Computed values

ThPdSn [F-43m]; PBE0; theoretical widest gap near the Fermi level: 1.205 eV; theoretical gap between filled and empty levels: 1.205 eV
GaAl2PAs2 [P3m1], (11-20) surface plane, slab thickness = 7.9 Å; HSE06@PBE; theoretical band gap: 1.8 eV
ordered Cd0.5Zn0.5S0.75Te0.25 [P3m1], Sb replacing Te, sublattice concentration 1/4; HSE06+D3(BJ) (remark: doubtful); net spin moment of the cell: 0.005 μB; largest spin moment on one atom: 0.002 μB
GeSi5 [Imm2]; PBE; lattice constant a: 3.905 Å; lattice constant b: 11.71 Å; lattice constant c: 5.517 Å; density: 2.806 g/cm³; mean distance to the nearest neighbour: 2.377 Å; shortest distance between two atoms other than H: 2.369 Å
IrCoAl4 [P4/mmm], neutral Al vacancy, 24-atom cell, from the pure elements; LDA; defect formation energy: 2.2 eV
GaGe2SbTe5 [P3m1], neutral Sb-on-Ge antisite (site 1 of 2), 36-atom cell; rVV10; mean outward shift of the defect site's first shell of neighbours: 0.070 Å; largest shift of a host atom: 0.159 Å
HfZr2N4 [I-42d]; PBE (remark: doubtful: it includes the strain energy of another functional's geometry); energy of formation: -1.4 eV per atom
LaSO [Cmce], (110) surface plane, slab thickness = 5.4 Å; HSE06@PBE; theoretical smallest direct gap: 3.273 eV
W3S4Se2 [Cm]; PBE+D3(BJ); mean spacing of the layers: 6.159 Å
fluorite-type CoSi2 [Fm-3m], Bi substituting for Si, 1 in 16; r2SCAN; density of states within about 0.4 eV of the Fermi level: 0.298 states/eV per atom
CaMgF4 [P4/mmm]; LDA; theoretical band gap: 6.1 eV
CaCuP [P6_3/mmc], neutral P vacancy, vs. pure elements, 24 atoms/cell; r2SCAN+rVV10; defect formation energy: 4.3 eV
Al2InB3SbAs5 [Cm]; PBEsol; volume: 20 Å³ per atom
CoAg [P4/nmm]; PET-OMat-S (machine-learned potential); elastic constant C44: 52.59 GPa; Poisson's ratio (Hill average): 0.349; longitudinal speed of sound in a polycrystal: 4.174 km/s; transverse speed of sound in a polycrystal: 2.011 km/s; elastic Debye temperature: 276.5 K
SnBeS2 [Cm]; PBE+D3(BJ); mean spacing of the layers: 4.252 Å
HfNiSi2 [Pmn2_1], (100) surface plane, slab thickness = 3.9 Å; PBE; mean distance to the nearest neighbour: 2.411 Å; distance between the film's outermost nuclei: 2.330 Å; shortest distance between two atoms: 2.301 Å
HfSi [P63/mmc], (10-10) surface, 6.5 Å film; PBEsol; density of states within about 0.2 eV of the Fermi level: 0.330 states/eV per atom
TiMoSi2 [P21/m]; LDA; lattice constant a: 4.807 Å; lattice constant b: 3.958 Å; lattice constant c: 5.872 Å; density: 5.947 g/cm³; mean distance to the nearest neighbour: 2.492 Å; β of the conventional cell: 91.24 °
ordered Sn0.5Ge0.5 [R-3m], Sb replacing Sn, sublattice concentration 1/14; BLYP (remark: doubtful: it includes the strain energy of another functional's geometry); substitution energy: -0.1 eV
ordered Sn0.5Ge0.25Si0.25 [C2]; PBE; lattice constant a: 6.141 Å; lattice constant b: 6.136 Å; lattice constant c: 6.148 Å; density: 4.847 g/cm³; mean distance to the nearest neighbour: 2.651 Å; mean distance from Si to its 4 nearest neighbours: 2.642 Å
NaAgCl2 [P3m1], Mn replacing Ag (site 2 of 3), sublattice concentration 1/9; LDA (remark: doubtful: it includes the strain energy of another functional's geometry); substitution energy: 1.2 eV
KInTe2 [I4/mcm], (101) surface plane, slab thickness = 5.7 Å; RPBE+D3; theoretical smallest direct gap: 1.942 eV
ordered Ge1.5Si1.5N4 [Imm2], Al replacing Ge (4-fold site), sublattice concentration 1/6; PBEsol; substitution energy: -0.7 eV
ScNbGa2Sb2 [Amm2], (010) surface, 3.9 Å film; PBE (remark: doubtful: it includes the strain energy of another functional's geometry); surface energy: 1.0 J/m²